Simulation summary

According to ωB97M-V//ωB97X-D3(BJ), the gas-phase ion-pair formation e⁻ + GaH3(NMe3) → GaH3⁻ + NMe3⁺ + e⁻ (remark: not checked against measurements) has a thermochemical threshold at 0 K of 8.53 eV.
At the B2GP-PLYP-D3(BJ)//ωB97X-D3(BJ) level, the gas-phase dissociative electron attachment e⁻ + IrCp(CO)(NH3) → Ir(CO)(NH3) + Cp⁻ (remark: not checked against measurements) shows a thermochemical threshold at 0 K of 1.30 eV.
At the PBE0-D3(BJ)//ωB97X-D3(BJ) level, the dissociative attachment process e + CI3 → I + CI2⁻ in the gas phase (remark: not checked against measurements) shows a thermochemical threshold at 0 K of -0.22 eV.
At the B2GP-PLYP-D3(BJ)//ωB97X-D3(BJ) level, dissociative ionization of gas-phase SiHBrI2 by electron impact to give SiBrI2⁺ + H + 2e⁻ (remark: not checked against measurements) shows a thermochemical threshold at 0 K of 10.76 eV.
According to ωB97M-V//ωB97X-D3(BJ), the gas-phase reaction e + Si(SiH3)3 → SiH3⁺ + Si(SiH3)2 + 2e (remark: not checked against measurements) has a thermochemical threshold at 0 K of 10.52 eV.
At the CCSD(T)//ωB97X-D3(BJ) level, the gas-phase dissociative ionization e⁻ + MoF(NH2) → MoF + NH2⁺ + 2 e⁻ (remark: not checked against measurements) shows a thermochemical threshold at 0 K of 14.68 eV.
According to r²SCAN-D4//ωB97X-D3(BJ), the gas-phase dissociative electron attachment e⁻ + CuCl(PMe3) → Cu(PMe3)⁻ (as loosely held pieces) + Cl (remark: not checked against measurements) has a thermochemical threshold at 0 K of 4.82 eV.
At the ωB97M-V//ωB97X-D3(BJ) level, the gas-phase dissociative electron attachment e⁻ + SnEt3Cl → SnEt2Cl⁻ + C2H5 (remark: not checked against measurements) shows a thermochemical threshold at 0 K of 0.44 eV.
According to PBE0-D3(BJ)//ωB97X-D3(BJ), the gas-phase ion-pair formation e⁻ + AsHPh → AsH⁻ + Ph⁺ + e⁻ (remark: not checked against measurements) has a thermochemical threshold at 0 K of 10.30 eV.
At the PBE0-D3(BJ)//ωB97X-D3(BJ) level, the gas-phase EI fragmentation pathway WO2Cl2 + e⁻ → WO2Cl + Cl⁺ + 2e⁻ (remark: not checked against measurements) shows a thermochemical threshold at 0 K of 17.59 eV.
According to PBE0-D3(BJ)//ωB97X-D3(BJ), the gas-phase EI fragmentation pathway SiHBr2 + e⁻ → SiBr2 + H⁺ + 2e⁻ (remark: not checked against measurements) has a thermochemical threshold at 0 K of 15.72 eV.
According to ωB97M-V//ωB97X-D3(BJ), the gas-phase dissociative electron attachment e⁻ + ScCp → Sc + Cp⁻ (remark: not checked against measurements) has a thermochemical threshold at 0 K of 1.64 eV.